We ran DFT-PBEsol on a Mg dopant on an Al site (site 3 of 3) in InAl₃PAs₃ in Pmm2, No. 25 (substituted fraction x = 1/12) and found that its calculated largest energy gap near the Fermi level is 1.175 eV and its calculated energy separation between the highest filled and lowest empty states is 0.000 eV.
We ran r2SCAN+D3(BJ) on SrHOI in C2/m, No. 12 and found that its calculated largest energy gap near the Fermi level is 4.618 eV and its calculated energy separation between the highest filled and lowest empty states is 4.618 eV.
When NaLaTiO₄ in P4/nmm, No. 129 is calculated with DFT-PBEsol, the calculated largest energy gap near the Fermi level is 2.541 eV and the calculated energy separation between the highest filled and lowest empty states is 2.541 eV.
When a nanosheet of In₂Ga₄Te₅Se is calculated with EV93, the calculated largest energy gap near the Fermi level is 1.707 eV and the calculated energy separation between the highest filled and lowest empty states is 1.707 eV.
When wurtz-stannite Cu₂HgSiS₄ is calculated with r2SCAN+D3(BJ)-ATM, the calculated largest energy gap near the Fermi level is 0.780 eV and the calculated energy separation between the highest filled and lowest empty states is 0.780 eV.
We ran DFT-r2SCAN on Sb substituting for Sn (site 2 of 2) in CaSn4Se5 in Immm (1 in 12) (remark: doubtful: the k-points may have missed a band edge, or a crossing of bands) and found that its calculated largest energy gap near the Fermi level is 0.258 eV.
We ran DD-RSH-CAM+SOC on Ca₄MgSe₅ in R3̄m, No. 166 and found that its calculated largest energy gap near the Fermi level is 3.462 eV and its calculated energy separation between the highest filled and lowest empty states is 3.462 eV.
When S substituting for Se (site 2 of 2) in ZrSe2 in P63mc (1 in 16) is calculated with CAM-B3LYP, the calculated largest energy gap near the Fermi level is 3.738 eV and the calculated energy separation between the highest filled and lowest empty states is 3.738 eV. In the lab, undoped ZrSe2 (1T, P-3m1) shows a band gap of 1.1 eV.